Computed values

Within detailed balance with unit sticking on rev-vdW-DF2, the CH$_2$NH adsorbate on Mo(321) (remark: this method missed its lab check on binding energies) is found to have a base-10 logarithm of the desorption rate constant in s⁻¹ at 200 °C of -10.7, a base-10 logarithm of the desorption rate constant in s⁻¹ at 300 °C of -5.7 and a base-10 logarithm of the desorption rate constant in s⁻¹ at 400 °C of -2.3.
the reaction CH3NCH2* → CH2NCH2* + H* on Si-terminated PtSi(011) (axes b < a < c) was studied in harmonic transition-state theory on RPBE//rev-vdW-DF2 (remark: the barrier may be too low, as DFT didn't follow the whole path), where its log10(k$_1$/s⁻¹), forward step, T = 200 °C equals -1.7, its log10(k$_1$/s⁻¹), forward step, T = 300 °C equals 0.7, its log10(k$_1$/s⁻¹), forward step, T = 400 °C equals 2.4, its base-10 logarithm of the per-site reverse rate constant in s⁻¹ at 300 °C and unit coverages equals 3.5 and its base-10 logarithm of the reactive sticking coefficient at 300 °C equals -5.9.
interstitial F in amorphous In-Ga-Zn oxide (In:Ga:Zn = 2:3:1) (at a site where it rests at charge -1 as a fluoride ion, with F bonded to Ga at 1.99 Å, In at 2.10 Å, Fermi level at the conduction band minimum, against ½F2) was studied in DD-PBE0 (remark: a learned potential made the glass; not checked against measurements; one site in one model), where its E$_{form}$, charge state -1 equals -3.42 eV.
Al-doped wurtzite ZnO with Al on 8.33% of cation sites and charge-compensating vacancies on 4.17% of cation sites (fully relaxed, single Zn$_{42}$Al$_4$O$_{48}$ SQS, single domain) was studied in DFT-LDA (remark: not checked against measurements), where its C$_{11}$ equals 201 GPa, its C$_{12}$ equals 121 GPa, its C$_{13}$ equals 106 GPa, its C$_{33}$ equals 211 GPa and its C$_{44}$ equals 38 GPa.
An O atom (neighbours Zn at 1.83 Å (which has 3 O), Ga at 1.88 Å (4 O), In at 2.08 Å (4 O); 3.21 Å from the defect) at an O vacancy (charge +2; the missing O was bonded to 2 In and 1 Zn; nearest metals Zn at 2.4 Å, Zn at 2.8 Å, In at 2.9 Å, Ga at 3.9 Å and Zn at 4.0 Å) in a-InGaZnO$_4$ at a low density of 4.75 g/cm³ was studied in HSE06 on r²SCAN geometries (remark: such values missed their lab check; a learned potential made the glass; includes a lasting rearrangement of the glass), where its ¹⁷O quadrupolar coupling constant C_Q equals 5.01 MHz and its asymmetry parameter of the nuclear quadrupole interaction equals 0.19.
Within PBE0-D3(BJ)//ωB97X-D3(BJ), the gas-phase dissociative electron attachment e⁻ + InMe2(OH) → InMe2⁻ + OH (remark: not checked against measurements) is found to have a thermodynamic threshold (T = 0 K) of 2.68 eV.
Within rev-vdW-DF2, the N-terminated (10-11) surface of epsilon-phase TaN containing one O-on-Ta point defect at a depth of 3.7 Å (oxygen relaxes away from the ideal site) (remark: metastable, as a structure with a displaced host atom lies over 1 eV lower) is found to have an O z-coordinate relative to the top atoms of the clean slab (positive towards vacuum) of -4.47 angstrom, an off-center displacement of O of 1.92 angstrom, a shortest O–Ta distance of 1.98 angstrom, a shortest O–N distance of 2.39 angstrom, a Bader charge on O of -1.10 e and a maximum displacement of the host atoms of 0.28 angstrom.
Within r²SCAN+rVV10//rev-vdW-DF2, SiH$_3$OC(CH$_3$)(CHC(CH$_3$)(O)) on the Si-terminated IrSi(011) surface (b < a < c) (remark: the same calculation in rev-vdW-DF2 missed its lab check on binding energies; a lower, chelated state may have been missed) is found to have a Gibbs adsorption energy within the harmonic approximation at 200 °C and 10 Pa of -0.72 eV, a Gibbs adsorption energy within the harmonic approximation at 300 °C and 10 Pa of -0.41 eV and a Gibbs adsorption energy within the harmonic approximation at 400 °C and 10 Pa of -0.10 eV.